InGaZnO<sub>4</sub> in the amorphous phase, Ga atom (bonded to 4 O; 3.51 Å from the defect) at an O vacancy (charge +2; the missing O was bonded to 1 Ga and 2 Zn; nearest metals Zn at 2.6 Å, Zn at 2.8 Å, Zn at 2.9 Å, Ga at 2.9 Å and Ga at 3.5 Å)
functional: r²SCAN
remark: such values missed their lab check; a learned potential made the glass; the sign means little, as η is near 1
⁷¹Ga NMR quadrupolar coupling parameter C_Q: -22.3 MHz
asymmetry parameter η of the electric field gradient tensor: 0.94